{"compound": "diaspore (HAlO2)", "space_group": "Pnma", "system": "(010) surface, 4.3 Å film", "method": "GGA-PBE", "ionisation energy [eV]": 8.56}
{"compound": "WSTe", "space_group": "R3m", "system": "atomically thin sheet, 1L", "method": "rVV10", "remark": "doubtful", "ionisation energy [eV]": 4.42}
{"compound": "InScO3(11-20) surface", "space_group": "R3c", "system": "slab thickness = 10.9 Å", "method": "HSE06", "ionisation energy [eV]": 7.51}
{"compound": "Cu2ClBr", "space_group": "Pmc21", "system": "(010) surface, 19.8 Å film", "method": "PBE+D3(BJ)", "ionisation energy [eV]": 5.01}
{"compound": "wurtzite gallium arsenide(10-10) surface", "space_group": "P6_3mc", "system": "slab thickness = 3.5 Å", "method": "HSE06@PBE", "ionisation energy [eV]": 5.66, "measured": "GaAs (F-43m): ionisation energy = 5.56 eV"}
{"compound": "BiInI2Br4", "space_group": "P1", "system": "sheet, 3 layers", "method": "LDA", "ionisation energy [eV]": 6.48}
{"compound": "Cd3Zn2S3Se2", "space_group": "R3m", "system": "(11-20) surface, 8.1 Å film", "method": "r²SCAN", "ionisation energy [eV]": 6.13}
{"compound": "Bi2Sb2Se3Te3", "space_group": "Cm", "system": "sheet, 2 layers", "method": "HSE06@PBE", "remark": "doubtful", "ionisation energy [eV]": 5.61}
{"compound": "GaAlNAs(11-20) surface", "space_group": "P3m1", "system": "slab thickness = 5.4 Å", "method": "GGA-PBE", "ionisation energy [eV]": 5.10}
{"compound": "RbAuBr3(0 1 0) surface", "space_group": "C2/m", "system": "slab thickness = 7.5 Å", "method": "PBEsol+D3", "ionisation energy [eV]": 6.34}
{"compound": "AuAsP2Se7", "space_group": "C2", "system": "sheet, 2 layers", "method": "HSE06", "remark": "doubtful", "ionisation energy [eV]": 4.65}
{"compound": "HfSnS4", "space_group": "C2/m", "system": "atomically thin sheet, layer count 2", "method": "LDA", "ionisation energy [eV]": 6.69}
{"compound": "ordered Cd0.25Hg0.25Zn0.5S(0 1 0) surface", "space_group": "Cm", "system": "slab thickness = 5.9 Å", "method": "r²SCAN", "ionisation energy [eV]": 6.24}
{"compound": "Mg3ICl5", "space_group": "P31m", "system": "atomically thin sheet, 1L", "method": "r2SCAN+D3(BJ)", "ionisation energy [eV]": 7.52}
{"compound": "LiCaGaAs2", "space_group": "P3m1", "system": "(11-20) surface, 4.2 Å film", "method": "LDA", "ionisation energy [eV]": 4.53}
{"compound": "InSb (indium antimonide)", "system": "(1 1 0) surface, slab thickness = 11.5 Å", "method": "r²SCAN", "ionisation energy [eV]": 4.74, "measured": "ionisation energy = 4.77 eV (single crystal, (110) face, photoelectric threshold)"}
{"compound": "InBP2(11-20) surface", "space_group": "R3m", "system": "slab thickness = 5.4 Å", "method": "GGA-PBEsol", "ionisation energy [eV]": 4.29}
{"compound": "rock-salt SnTe", "space_group": "Fm-3m", "system": "(110) surface, 9.0 Å film", "method": "GGA-PBE", "ionisation energy [eV]": 4.52}
{"compound": "Cd2MgS3(11-20) surface", "space_group": "P3m1", "system": "slab thickness = 6.1 Å", "method": "HSE06@PBE", "ionisation energy [eV]": 6.67}
{"compound": "ordered Sn0.5Ge0.5Se0.5Te0.5(11-20) surface", "space_group": "R3m", "system": "slab thickness = 8.4 Å", "method": "revPBE", "ionisation energy [eV]": 4.56}
{"compound": "ordered PbS0.6Se0.2Te0.2(11-20) surface", "space_group": "R3m", "system": "slab thickness = 6.4 Å", "method": "GGA-PBEsol", "ionisation energy [eV]": 4.54}
{"compound": "SnSi5(11-20) surface", "space_group": "P3m1", "system": "6.0-Å-thick slab passivated with hydrogen", "method": "LDA", "ionisation energy [eV]": 4.91}
{"compound": "3R-molybdenum diselenide", "space_group": "R3m", "system": "atomically thin sheet, 1L", "method": "LDA+SOC", "ionisation energy [eV]": 5.46}
{"compound": "HfSiO4", "space_group": "Cmmm", "system": "(010) surface, 13.0 Å film", "method": "HSE06@PBE", "ionisation energy [eV]": 8.54}